Simulation summary

Within r2SCAN, with faces that a learned potential relaxed and DFT didn't, RbY3(CN2)5 (P21/m) is found to have a formation energy of a 5 nm nanoparticle from MLIP-relaxed slabs (no DFT relaxation) of -0.806 eV/atom.

ClTeY (Pnma) was studied in r2SCAN+rVV10, with faces that a learned potential relaxed and DFT didn't, where its formation energy of a 5 nm nanoparticle from MLIP-relaxed slabs (no DFT relaxation) equals -1.944 eV/atom.

Pr2Se2Te (I-42d) was studied in r2SCAN+rVV10, with faces that a learned potential relaxed and DFT didn't, where its formation energy of a 5 nm nanoparticle from MLIP-relaxed slabs (no DFT relaxation) equals -1.872 eV/atom.

pyrochlore Gd2O7Ti2 was studied in r2SCAN, with faces that a learned potential relaxed and DFT didn't, where its formation energy of a 5 nm nanoparticle from MLIP-relaxed slabs (no DFT relaxation) equals -3.454 eV/atom.

Within r2SCAN+rVV10, with faces that a learned potential relaxed and DFT didn't, cesium tin telluride (CsSnTe2) (P-1) is found to have a formation energy of a 5 nm nanoparticle from MLIP-relaxed slabs (no DFT relaxation) of -0.623 eV/atom.

BrC5Ga2Sc3Zr5 (R3m) was studied in r2SCAN, with faces that a learned potential relaxed and DFT didn't, where its formation energy of a 5 nm nanoparticle from MLIP-relaxed slabs (no DFT relaxation) equals -0.771 eV/atom.

Within r2SCAN, with faces that a learned potential relaxed and DFT didn't, scandium gallium oxide (Sc3Ga5O12) (Ia-3d) is found to have a formation energy of a 5 nm nanoparticle from MLIP-relaxed slabs (no DFT relaxation) of -2.559 eV/atom.

monoclinic Ba2O4Ti was studied in PBEsol, with faces that a learned potential relaxed and DFT didn't, where its formation energy of a 5 nm nanoparticle from MLIP-relaxed slabs (no DFT relaxation) equals -2.979 eV/atom.

GeScTe (P4/nmm) was studied in r2SCAN+rVV10, with faces that a learned potential relaxed and DFT didn't, where its formation energy of a 5 nm nanoparticle from MLIP-relaxed slabs (no DFT relaxation) equals -0.781 eV/atom.

Bi2Zr6O15 (P21) (face: (4 1 -1)) was studied in r2SCAN, with faces that a learned potential relaxed and DFT didn't, where its formation energy of a 5 nm nanoparticle from MLIP-relaxed slabs (no DFT relaxation) equals -3.050 eV/atom.

indium selenide (In2Se) (P-3m1) was studied in r2SCAN+D4, with faces that a learned potential relaxed and DFT didn't, where its formation energy of a 5 nm nanoparticle from MLIP-relaxed slabs (no DFT relaxation) equals -0.313 eV/atom.

Within r2SCAN+rVV10, with faces that a learned potential relaxed and DFT didn't, Ge4Re3Te3 (Im-3m) is found to have a formation energy of a 5 nm nanoparticle from MLIP-relaxed slabs (no DFT relaxation) of 0.280 eV/atom.